DFT results

compound  space group  case  method  electronic density of states near the Fermi level (within about 0.4 eV) [states/eV per atom]
Al3 Co1 Ru2  Fmmm  Ga substituting for Al (GaAl) (next to 2 Co and 6 Ru), 1 in every 12 substituted  r2SCAN meta-GGA  0.586
Pd2AgSn  Fm-3m  Ni substituting for Pd, 12.5% Ni  HSE06 hybrid DFT  0.324
Al1 La2 Pd3 Si4  P4̄m2  neutral Si antisite on the Pd site (SiPd) (5-fold site), 30 atoms/cell  r2SCAN+SOC  0.297
Ge1 Hf4 In1 N2  P6̄m2  -  revTPSS  0.377
Sc2MoAl3  R-3m  neutral Sc vacancy, 24-atom cell  HSE06 hybrid DFT  0.509
Al3 Ga3 N5 Sb1  P3m1  O substituting for N (ON) (site 1 of 5), 20% O doping  rev-vdW-DF2  0.106
C1 Ge4 Si4 Sn1  I4̄m2  neutral Sn self-interstitial (Snᵢ), 50 atoms/cell  vdW-DF2  0.220
SrCa2ZnN  Pmmm  C substituting for N, 1 in 6  optPBE-vdW  0.760